Calculations on the reaction O-H* + Ni(dmap)2 → O-Ni(dmap)* + Hdmap (Ni(dmap)2 = bis(1-dimethylamino-2-propoxo)nickel) on methyl-terminated amorphous SiO₂ with residual OH (2.8 Si-CH₃ and 1.4 OH per nm²), a model of SiOCH (1.45 nm² cell, gas at 10 Pa) with transition-state theory on ωB97M-V//r2SCAN+rVV10 (remark: r2SCAN+rVV10 missed its lab check on sticking probabilities; a lower path may exist; a spin crossing wasn't calculated; one patch of a glass that a learned potential made; the slab may have a lower form) yield an Arrhenius activation energy E_a with the adsorbed state as initial state, T = 250 °C of 0.25 eV, a log10 of the rate constant from the adsorbed state in s⁻¹ at 250 °C of 11.6, a log10 k_r (reverse reaction, k_r in s⁻¹) at 250 °C of 9.9 and a base-10 logarithm of the reactive sticking coefficient, 250 °C of 0.0.
With transition-state theory on rev-vdW-DF2//r2SCAN+rVV10, we obtain for tricarbonyl(trimethylenemethane)ruthenium adsorbed on a full inhibitor layer of ethanol (bound by EtOH + OH* → C2H5O* + H2O; 3.4 per nm²), less one molecule per cell, on amorphous MoO₃ slab with a surface OH density of 4.1 per nm², modeling the native oxide on molybdenum (1.46 nm² cell) (remark: not checked against measurements; one patch of a glass that a learned potential made; with estimated vibrations) a log10(k_des/s⁻¹) for molecular desorption at 150 °C of 12.2.
Calculations on the reaction Hf(NMe2)4 → Hf(NMe2)3* + NMe2* (Hf(NMe2)4 = tetrakis(dimethylamido)hafnium) on (2×2)-O/Ru(0001) with 1/4 ML of O at hcp sites (1.01 nm² cell) with optB88-vdW//r2SCAN+rVV10 (remark: r2SCAN+rVV10 missed its lab check on barriers; an approximate top, which may be no true saddle; crowded by its periodic images; the saddle may be that of another motion) yield a ΔE‡ (from the adsorbed state) of 0.24 eV.
With transition-state theory on ωB97M-V//r2SCAN+rVV10, we obtain for the reaction Ru(tmm)(CO)3 → RuC7H6O3* (in which the surface's O-H bond parts; Ru(tmm)(CO)3 = tricarbonyl(trimethylenemethane)ruthenium) on hydroxyl-covered (1̄11) face of monoclinic-phase HfO₂ with 2.3 singly coordinated and 2.3 bridging OH species per nm² (1.31 nm² cell, gas at 10 Pa) (remark: r2SCAN+rVV10 missed its lab check on sticking probabilities) an Arrhenius activation energy E_a with the adsorbed state as initial state, T = 250 °C of 0.82 eV, a log10 of the rate constant from the adsorbed state in s⁻¹ at 250 °C of 3.8, a log10 k_r (reverse reaction, k_r in s⁻¹) at 250 °C of 6.0 and a log10 of the site-normalized forward reaction rate in s⁻¹ at 250 °C, treating the reaction as irreversible of -1.8.
With rev-vdW-DF2//r2SCAN+rVV10, we obtain for the reaction HfCp(OMe)3 → Hf(OMe)3* + C5H5* (HfCp(OMe)3 = (cyclopentadienyl)trimethoxohafnium) at a full inhibitor layer of aniline (bound by aniline → C6H6N* + ½ H2; 5.4 per nm²), less one molecule per cell, on Cu(111) (clean surface) (1.48 nm² cell) (remark: not checked against measurements) a reaction energy with the products still adsorbed, referenced to the separated reactants of 0.84 eV.
With rev-vdW-DF2//r2SCAN+rVV10, we obtain for the reaction MoCl5 → MoCl4* + Cl* at a full inhibitor layer of phenylphosphonic acid (bound by PhPO3H2 → PC6H6O3* + ½ H2; 4.5 per nm²), less one molecule per cell, on bare TiN(100) (1.78 nm² cell) (remark: not checked against measurements; a product has no bond to the surface, and might desorb) a reaction energy with the products still adsorbed, referenced to the separated reactants of -1.83 eV.
With transition-state theory on r2SCAN+rVV10, we obtain for the reaction [C2H6N]* + HfCl4 → Cl* + [C2H6N]HfCl3 at a full inhibitor layer of bis(dimethylamino)dimethylsilane (bound by SiMe2(NMe2)2 → SiC4H12N* + C2H6N*; 1.3 per nm²) on distorted cubic TaN(100), bare (1.54 nm² cell, gas at 10 Pa) (remark: not checked against measurements; from a constrained structure, not a true saddle; in the adsorbed product the ligand only bridges to the surface; its electronic state is in doubt; the ideal slab's distortion is peculiar to this cell; the true top may be higher; with estimated vibrations) a log10 k_r (reverse reaction, k_r in s⁻¹) at 250 °C of 12.2.
Calculations on the reaction Co(C5H5)* + H2 → CoH* + CpH on amorphous Si3N4 with 4.3 NH2 and 4.3 NH per nm², carrying the product of N-H* + CoCp2 → N-Co(C5H5)* + CpH (1.16 nm² cell, gas at 10 Pa) with transition-state theory on r2SCAN+rVV10 (remark: not checked against measurements; a bond of the adsorbed molecule is much longer than in the gas; includes a rearrangement of the surface; its edge-sharing tetrahedra may be unusually reactive; one patch of a glass that a learned potential made; the precursor's own reaction is doubtful; the reference surface relaxed to a lower form; the slab has a lower form) yield a log10 of the site-normalised net rate (s⁻¹) at 150 °C, parallel reactions not considered of -10.1, a log10 of the site-normalised net rate (s⁻¹) at 250 °C, parallel reactions not considered of -6.8, a log10 of the site-normalised net rate (s⁻¹) at 350 °C, parallel reactions not considered of -4.6 and a log10 of the site-normalised net rate (s⁻¹) at 450 °C, parallel reactions not considered of -3.0.
With transition-state theory on optB88-vdW//r2SCAN+rVV10, we obtain for the reaction Hf(NMe2)4 → Hf(NMe2)3* + NMe2* (Hf(NMe2)4 = tetrakis(dimethylamido)hafnium) at a full inhibitor layer of pinacolborane (bound by HBpin → BC6H12O2* + ½ H2; 2.7 per nm²) on W(110) (clean surface) (1.48 nm² cell, gas at 10 Pa) (remark: not checked against measurements; from a constrained structure, not a true saddle; the final products' energy is unknown; the inhibitors move aside, over an unknown barrier; with estimated vibrations) a log10 of the site-normalised net rate (s⁻¹) at 150 °C, parallel reactions not considered of -56.6, a log10 of the site-normalised net rate (s⁻¹) at 250 °C, parallel reactions not considered of -47.1 and a log10 of the site-normalised net rate (s⁻¹) at 350 °C, parallel reactions not considered of -40.7.
With transition-state theory on optB88-vdW//r2SCAN+rVV10, we obtain for the reaction O-H* + Ru(EtCp)2 → O-Ru(EtCp)* + EtCpH (Ru(EtCp)2 = bis(ethylcyclopentadienyl)ruthenium) at a full inhibitor layer of (dimethylamino)trimethylsilane (bound by SiMe3(NMe2) + H* → SiC3H9* + C2H7N; 2.8 per nm²), less one molecule per cell, on OH-terminated wurtzite ZnO(0001) with a bridging hydroxyl density of 5.6 nm⁻² (1.44 nm² cell, gas at 10 Pa) (remark: not checked against measurements; an unconfirmed saddle; the polar slab has an unscreened field; the separated products may be too high; with estimated vibrations) a log10 of the site-normalised net rate (s⁻¹) at 150 °C, parallel reactions not considered of -14.5, a log10 of the site-normalised net rate (s⁻¹) at 250 °C, parallel reactions not considered of -12.0 and a log10 of the site-normalised net rate (s⁻¹) at 350 °C, parallel reactions not considered of -10.3.
Calculations on the reaction O-H* + SiMe3(NMe2) → O-SiMe3* + HNMe2 (SiMe3(NMe2) = (dimethylamino)trimethylsilane) on amorphous Al₂O₃ surface bearing 7.2 OH groups per nm² (1.11 nm² cell, gas at 10 Pa) with transition-state theory on ωB97M-V//r2SCAN+rVV10 (remark: r2SCAN+rVV10 missed its lab check on sticking probabilities; one patch of a glass that a learned potential made; the saddle may be that of another motion; the slab has a lower form) yield a log10 k_r (reverse reaction, k_r in s⁻¹) at 250 °C of -2.3.
Calculations on methoxo(methyl)bis(methylcyclopentadienyl)hafnium adsorbed on Si(100)-(2×1) with two Cl per dimer, one on each dimer atom (1.18 nm² cell) with HSE06-D3(BJ)//r2SCAN+rVV10 (remark: not checked against measurements) yield a molecular ΔE_ads (negative for binding) of -0.69 eV.
Calculations on the reaction CH3O3S* + H2 → MeSO3H + H* at a full inhibitor layer of methanesulfonic acid (bound by MeSO3H → CH3SO3* + ½ H2; 5.9 per nm²) on Mo(110) (clean surface) (1.54 nm² cell) with rev-vdW-DF2//r2SCAN+rVV10 (remark: r2SCAN+rVV10 missed its lab check on layers' densities and losses) yield a reaction energy with the products still adsorbed, referenced to the separated reactants of 0.18 eV, a ΔE_r for non-interacting reactants going to non-interacting products of 1.30 eV and an energy of desorption of the volatile product of 1.12 eV.